Compound; Case; Theory; Remark; Relaxation volume (charge state -1, electron reservoir at the VBM) [Å^3]; Relaxation volume at charge -1, Fermi level at the bottom of the conduction band [Å^3]; dE_f/dε_∥ ((001) biaxial strain, tension positive, charge state -1, EF = E_VBM) [meV/%]; Strain derivative of the defect formation energy for uniaxial stress along [100] (tensile strain positive), charge state -1, EF at the VBM, minimum over defect orientations [meV/%]; max. dE_f/dε over orientations (uniaxial stress ∥ [100], tensile ε > 0, q = -1, EF = E_VBM) [meV/%]
4H-carborundum; cobalt atom occupying a silicon lattice site (Co_Si), energetically preferred configuration in each charge state; DD-r²SCAN; "the spin is unsure; not checked against measurements"; 3.8; 3.4; -69; -35; -13